According to PBEsol ΔSCF on r2SCAN+rVV10 geometries, a surface Cu atom (bonded to 9 Cu, and to C of the adsorbate; 0.1 Å above the adsorbate-free surface's top heavy atom; one of 5 alike) beside the adsorbed product of the step ZnEt* → Zn* + Et* (earlier: ZnEt2 dissociates at its bond to Et) on bare Cu(111) (coverage 1.14 per nm²) (remark: its lab check passed, but had no case like this; the product may have lower forms) has a Cu 2p3/2 core-level binding energy (CLBE, Fermi-level reference, aligned to one measured peak) of 932.66 eV and a ΔEB(Cu 2p3/2) relative to the substrate line of -0.15 eV.

According to HSE06 ΔSCF on r2SCAN+rVV10 geometries, a surface Cu atom (bonded to H and O; 0.8 Å below the adsorbate-free surface's top heavy atom) beside reacted SiH3(NiPr2) (split into C6H16NSi (on Cu and O) and H (on Cu)) on clean Cu₂O(111) surface (adsorption density 0.81 nm⁻²) (remark: its lab check passed, but had no case like this; another termination may be more stable; the surface is metastable, as it has a lower form; includes a rearrangement of the slab; its calibration, in a metal, may not carry over; other products may be lower; less sure for a transition metal in a compound) has a Cu 2p3/2 BE (vs. E_vac of the adsorbate-free surface, one-point calibration to experiment) of 938.04 eV.